At the transition-state theory on r²SCAN+rVV10 level, (dimethylamino)trimethylsilane adsorbed on OH-terminated 4H-SiC(0001) (one OH per surface Si atom) (simulation cell cross-section 0.98 nm²) (remark: not checked against measurements; on the hexagonally stacked one of this polytype's two terraces) shows a kB T² d ln k_des/dT for molecular desorption at 250 °C of 0.53 eV, a log10 of the prefactor of molecular desorption in s⁻¹ at 250 °C of 17.9, a common logarithm of k_des in s⁻¹ for the molecularly adsorbed species leaving intact at 150 °C of 11.5 and a common logarithm of k_des in s⁻¹ for the molecularly adsorbed species leaving intact at 250 °C of 12.7. At the r²SCAN with half a core hole level, an O atom (neighbours Ga at 1.84 Å (which has 4 O), Ga at 1.87 Å (4 O), Ga at 2.08 Å (5 O); 3.33 Å from the defect) at an O vacancy (charge +2; the missing O was bonded to 3 Ga; nearest metals Ga at 2.2 Å, Ga at 2.3 Å, Ga at 2.7 Å, Ga at 3.3 Å and Ga at 3.8 Å) in am-Ga2O3 (remark: such values missed their lab check; a learned potential made the glass) shows an O K-edge XANES onset shift (same atom, with defect minus without) of 0.48 eV and an O K-edge absorption centroid shift relative to the same atom without the defect of -0.07 eV. According to harmonic transition-state theory on r²SCAN+rVV10//rev-vdW-DF2, the reaction CH2N(CH2)CHCH* → CH2NCH2* + C2H2* on Ni-terminated δ-Ni2Si(100) (axes b < a < c) (remark: the same calculation in rev-vdW-DF2 missed its lab check on barriers) has a log10(k1/s⁻¹), forward step, T = 200 °C of 4.0, a log10(k1/s⁻¹), forward step, T = 300 °C of 5.8, a log10(k1/s⁻¹), forward step, T = 400 °C of 7.0 and a log10 of the backward rate constant in site⁻¹ s⁻¹ at 300 °C and unit coverages of 3.4. According to DFT-r2SCAN, an O atom (bonded to 3 Ga; to 2 Ga without the defect; 2.62 Å from the defect) at an O vacancy holding one H (charge +1; as H on metal; the missing O was bonded to 3 Ga; nearest metals Ga at 1.8 Å, Ga at 2.0 Å, Ga at 2.0 Å, Zn at 3.2 Å and Ga at 3.4 Å) in amorphous gallium zinc oxide with an atomic Ga:Zn ratio of 5:1 (remark: such values missed their lab check; a learned potential made the glass; includes a lasting rearrangement of the glass) has a ¹⁷O QCC (C_Q) of 5.22 MHz and an electric-field-gradient (EFG) asymmetry η of 0.21. According to r²SCAN+rVV10, polar orthorhombic (Pca21) Hf0.5Zr0.5O2 with Mg on 3.12% of the cation sites and compensating vacancies on 1.56% of the O sites ((111) film at -3% biaxial strain, one quasi-random Zr16Hf15MgO63 cell, uniform polarization reversal with oxygen crossing the cation planes, through Pbcm) has a mean anion–cation relative displacement of 0.683 Å and a mean effective charge of an anion over its switching displacement of -1.99 e. At the scalar-relativistic LDA level, a free pair of neutral yttrium and lanthanum atoms (lowest electronic state found, relative to the separated-atom limit) (remark: not checked against measurements) shows an E_int at R = 2.4 Å of -2.555 eV. At the ωB97M-V//r²SCAN+rVV10 level, the reaction N-H* + HfCp2Me2 → N-Hf(C5H5)2Me* + CH4 (HfCp2Me2 = bis(cyclopentadienyl)dimethylhafnium) at a full inhibitor layer of butanal (bound by butanal → C4H8O*; 0.9 per nm²) on amorphous Si3N4 with 4.3×10¹⁴ cm⁻² NH2 and 4.3×10¹⁴ cm⁻² NH (simulation cell cross-section 1.16 nm²) (remark: not checked against measurements; its edge-sharing tetrahedra may be unusually reactive; one patch of a glass that a learned potential made; the slab has a lower form) shows an energy of the transition state with respect to the separated reactants of 0.04 eV, an activation energy from the adsorbed state of 1.05 eV, a shift of the transition-state energy by the inhibitor, inhibited less uninhibited surface, each at its best site of -0.09 eV, a final-state energy with products adsorbed, relative to reactants at infinite separation of -2.06 eV and a reaction energy from the separated reactants to the separated products of -1.83 eV. At the r²SCAN+rVV10//rev-vdW-DF2 level, the dissociation step H2(a) → 2 H(a) on Ru(10-15) bearing an adlayer of 2.4 EtCp per square nanometre (cell cross-section 1.69 nm^2) (remark: the same calculation in rev-vdW-DF2 missed its lab check on clean surfaces' barriers; the clean surface's cell may differ in width) shows a change in transition-state energy from the clean surface, with both energies relative to the gas of 0.34 eV. At the DFT-r2SCAN level, a free-standing 2.95 nm thick (110) film of RhAl (Pm-3m) (14 atomic layers) shows a relaxed interlayer spacing d_1,2 (layers numbered from the top) of 2.109 Å, a relaxed interlayer spacing d_2,3 (layers numbered from the top) of 2.100 Å and a relaxed interlayer spacing d_3,4 (layers numbered from the top) of 2.104 Å. At the r²SCAN ΔSCF on r²SCAN+rVV10 geometries level, a C atom (bonded to 3 H and C) of intact adsorbed BuOH on clean (111) surface of copper (surface coverage 1.14 nm⁻²) (remark: its lab check passed, but had no case like this; the hole is probably overscreened in this small cell) shows a C 1s core-level binding energy (CLBE, Fermi-level reference, aligned to one measured peak) of 284.65 eV. According to LC-ωPBE-D3(BJ)/SMD//B3LYP-D4, the aqueous oxidation of the Si-Ge bond of SiH2F-GeH3 (a cluster model of SiGe) by H2O2 (3 further explicit waters, etchant at 1 mol/L, multistep oxidation) (remark: this method missed its lab check; ωB97M-V's barriers for Ge and SiGe are far above those from measured etch rates) has a Gibbs energy of activation at 25 °C taken as the largest increase from the reactants or any preceding minimum of 102.7 kJ/mol and a base-10 logarithm of the per-bond Eyring rate in s⁻¹ at 25 °C and an etchant concentration of 1 mol L⁻¹ of -5.2. According to ωB97M-V/SMD//B3LYP-D4, Si–N bond cleavage by aqueous OH⁻ in the silicon nitride cluster model Si(NHSiH3)(OH)2-NHSiH3 (3 added explicit waters, c(etchant) = 1 mol/L, along the associative path) (remark: this method missed its lab check) has an electronic energy change from the isolated reactants to the product complex of -109.8 kJ/mol. According to rev-vdW-DF2, the reaction CH3C(CH)OH* → CH3C(CH)O* + H* on Ni/Si-terminated NiSi(111) has a d(O–H) at the transition state for the bond being cleaved of 1.28 Å, a ν_imag of the transition state (magnitude, slab frozen) of 1222 cm^-1, a net Bader charge of the adsorbate at the transition state of -1.96 e and a zero-point energy contribution to the forward activation barrier of -0.18 eV. At the r²SCAN+rVV10 level, the reaction HF(g) → F(surface) + 1/2 H2(g) on initially bare InP(110), after adsorbing 5.4 F per nm² (1.47 nm² cell) (remark: this method missed its lab check on metals; a rebuilt layer, which a real surface needn't reach) shows a mean ΔE_rxn from zero up to this coverage of -0.74 eV. According to harmonic transition-state theory on rev-vdW-DF2, the reaction Ru(C2H5)Cl3* + H* → RuCl3* + C2H6* on Al-terminated RuAl(100) (remark: this method missed its lab check on barriers; a lower minimum lies just before the saddle) has a log10 of the forward rate constant in site⁻¹ s⁻¹ at 200 °C and unit coverages of 7.0, a log10 of the forward rate constant in site⁻¹ s⁻¹ at 300 °C and unit coverages of 8.2 and a log10 of the forward rate constant in site⁻¹ s⁻¹ at 400 °C and unit coverages of 9.0. According to harmonic transition-state theory on r²SCAN+rVV10//rev-vdW-DF2, the reaction Rh(CH2CHCCH2)(Cp)* → Rh(Cp)* + CH2CHCCH2* on Rh(211) (remark: the same calculation in rev-vdW-DF2 missed its lab check on barriers; the slab's lower magnetic state isn't used) has a log10(k1/s⁻¹), forward step, T = 200 °C of 12.0, a log10(k1/s⁻¹), forward step, T = 300 °C of 12.1, a log10(k1/s⁻¹), forward step, T = 400 °C of 12.2 and a log10 of the backward rate constant in site⁻¹ s⁻¹ at 300 °C and unit coverages of 10.5. At the r²SCAN+rVV10 level, a free-standing (100) film of 6 cation layers cut from monoclinic (P21/c) ZrO2 (with 2 NH3 taken up on each face per 28 Å² cell) (remark: not checked against measurements) shows an average nearest-neighbour bond length in cation plane 1 counted inwards from the surface (mean of upper and lower faces) of 2.157 Å, an average nearest-neighbour bond length in cation plane 2 counted inwards from the surface (mean of upper and lower faces) of 2.141 Å and an average nearest-neighbour bond length in cation plane 3 counted inwards from the surface (mean of upper and lower faces) of 2.144 Å. According to binary-encounter-Bethe (BEB) theory on Hartree-Fock orbitals with an ωB97M-V threshold, gaseous IrMeF (name: fluoro(methyl)iridium) (remark: not checked against measurements; Hartree-Fock's electronic state may differ from DFT's; a ground state's spin is unsure) has a total EI cross section (10 eV) of 0.123 Å², a total EI cross section (12 eV) of 0.484 Å², a total EI cross section (15 eV) of 1.43 Å², a total EI cross section (20 eV) of 3.31 Å², a total EI cross section (30 eV) of 6.21 Å² and a total EI cross section (50 eV) of 8.72 Å². According to HSE06 on r²SCAN geometries, an O atom (bonded to 3 In and 1 Ga; to 2 In and 1 Ga without the defect; 3.31 Å from the defect) at an O vacancy (charge 0; the missing O was bonded to 2 In and 1 Ga; nearest metals Ga at 1.5 Å, In at 1.7 Å, In at 2.7 Å, Ga at 3.1 Å and Ga at 3.2 Å) in amorphous In-Ga oxide (In:Ga = 1:1) (remark: such values missed their lab check; a learned potential made the glass) has a ¹⁷O QCC (C_Q) of 4.38 MHz. According to ωB97M-V/SMD//B3LYP-D4, the aqueous cleavage of the Si-O bond of Si(CH2Cl)(OH)2-OSiH3 (a cluster model of a low-k film or a silane's monolayer) by HF with H3O⁺ (3 further explicit waters, etchant at 1 mol/L, its parts already together, associative path) (remark: this method missed its lab check) has a relative electronic energy of the pre-reactive complex (separated reactants set to zero) of -42.1 kJ/mol, an E_elec rel. to isolated reactants (TS1, Si-F formation, 3 × H transfer) of -7.5 kJ/mol, an electronic energy of the first intermediate (adduct) relative to the separated reactants of -55.3 kJ/mol, a relative electronic energy of TS2 (H transfer, separated reactants as zero) of -19.3 kJ/mol, a ΔE_elec of INT2 (adduct) vs. separated reactants of -24.1 kJ/mol and a ΔE(TS3, H transfer) relative to isolated reactants of -21.4 kJ/mol. According to LAK on r²SCAN geometries, an O atom (bonded to 2 In and 1 Ga at 1.91 to 2.12 Å) in amorphous InGaZnO4 of low density (4.75 g/cm³) (defect-free, quenched sample 4) (remark: such values missed their lab check; a learned potential made the glass) has a ¹⁷O QCC (C_Q) of 5.44 MHz. According to BEEF-vdW on rev-vdW-DF2 geometries, an ordered monolayer of the thiol C12H26S (R-SH → RS* + ½ H2, R = dodecyl) on (110) face of bare tantalum (grafting density 5.21 molecules/nm², 2 per simulation cell) (remark: not checked against measurements) has a monolayer formation energy per molecule from the uncoated substrate and the vapor (negative values favorable) of -2.98 eV and a work function of the surface without the monolayer of 5.01 eV. At the LAK + Boltzmann transport with a constant mean free path level, BaCdGe (P63/mmc) (r2SCAN structure) (remark: the same calculation in r2SCAN missed its lab check; its Fermi surface is small, so slight doping could change this greatly; the mean Hall coefficient's sign depends on the scattering that is assumed; so anisotropic that a polycrystal's value can lie far from the mean) shows an ordinary RH (B ∥ a, B → 0, 295 K) of -112 ×10⁻¹⁰ m³/C, a normal Hall coefficient at 295 K in a weak magnetic field parallel to c (negative for n-type conduction) of 85.1 ×10⁻¹⁰ m³/C and a directionally averaged low-field Hall coefficient R0 at T = 295 K of -46.1 ×10⁻¹⁰ m³/C. At the r²SCAN on r²SCAN+rVV10 geometries level, the 180° domain boundary on (11-20) in wurtzite Zn0.917Cd0.083O (armchair inversion domain wall, one random 240-site supercell) (remark: not checked against measurements) shows a domain wall energy per unit area of 182 mJ/m² and an average Peierls-type barrier for one-step motion of a flat domain wall of 129 mJ/m². At the RPBE//r²SCAN+rVV10 level, gaseous InF2(NMe2) (remark: only r2SCAN+rVV10 has a lab check's verdict) shows an energy of dimerization per dimer, negative for a bound dimer of -1.78 eV. According to ωB97M-V//ωB97X-D3(BJ), the gas-phase dissociation CHFClI⁺ → CHClI⁺ + F (remark: not checked against measurements) has a dissociation energy at 0 K of 2.71 eV. According to ωB97M-V//ωB97X-D3(BJ), the gas-phase ion-pair formation e⁻ + iPrNH2 → (CH3)2CNH2⁺ + H⁻ + e⁻ (parent molecule: isopropylamine) (remark: not checked against measurements) has a thermodynamic threshold energy at 0 K of 8.24 eV. At the r²SCAN+rVV10 level, O2 adsorbed on α-cristobalite SiO2(101) with 4.9 Si-CH3 per nm² (non-dissociative adsorption, θ = 0.61 nm⁻²) (remark: at best metastable, as a reacted form is lower in r2SCAN+rVV10) shows a deformation energy of the substrate of 0.02 eV, an adsorbate strain energy (distortion/interaction analysis) of 0.00 eV, an interaction term of the adsorption energy, with adsorbate and surface in their deformed geometries of -0.15 eV, a ΔEc,nl on adsorption (nonlocal dispersion term) of -0.11 eV, a zero-point vibrational energy difference upon adsorption of 0.02 eV and a maximum harmonic frequency of the adsorbate of 1619 cm^-1. At the r²SCAN-D4//ωB97X-D3(BJ) level, the gas-phase reaction e + SnF → Sn⁺ + F + 2e (remark: not checked against measurements) shows a thermodynamic threshold energy at 0 K of 12.23 eV. At the r²SCAN ΔSCF level, a Zn atom (neighbours O at 1.92, 1.92 and 2.05 Å; H at 1.63 Å; nearest metal Zn at 2.60 Å; 1.63 Å from the defect) at an O vacancy holding one H (charge -1; as H on metal; the missing O was bonded to 4 Zn; nearest metals Zn at 1.6 Å, Zn at 1.8 Å, Zn at 1.9 Å, Zn at 2.1 Å and Zn at 2.9 Å) in amorphous gallium zinc oxide with an atomic Ga:Zn ratio of 1:2 (remark: not checked against measurements; a learned potential made the glass; it may ionize in a larger cell; metals trap two of the electrons, and in HSE06 such forms are almost never as stable as charge +1; without the cell's charged background, about 0.2 eV higher per unit of positive charge) shows a Zn 2p binding energy relative to the average for zinc in the defect-free film of -0.12 eV. According to r²SCAN+rVV10, the reaction Si-O + HCl → Si-Cl + H-O of one molecule with one Si-O bond in F-doped silicon oxide (SiOF) with 7 at.% F (amorphous Si36F8O68 model) (for one representative 1.6 Å Si–O bond, attacked Si coordinated by 3 O and 1 F, leaving O by 2 Si, Si–O–Si angle 136°) (remark: this method missed its lab check on reaction energies; the glass is a bond-switching model) has a ΔE_rxn (vs. free molecule + empty glass, negative = favourable) of 0.67 eV. At the DFT-HSE06 level, Re3B (Cmcm, No. 63) (r2SCAN-optimized geometry with lattice parameters a < c < b) shows a Sharvin conductance per unit area through the (001) plane of 0.831 ×10¹⁵ S/m², a Sharvin conductance per unit area through the (100) plane of 0.908 ×10¹⁵ S/m², a Sharvin conductance per unit area through the (010) plane of 0.523 ×10¹⁵ S/m², a Sharvin conductance per unit area through the (110) plane of 0.887 ×10¹⁵ S/m², a Sharvin conductance per unit area through the (101) plane of 0.922 ×10¹⁵ S/m² and a Sharvin conductance per unit area through the (011) plane of 0.762 ×10¹⁵ S/m².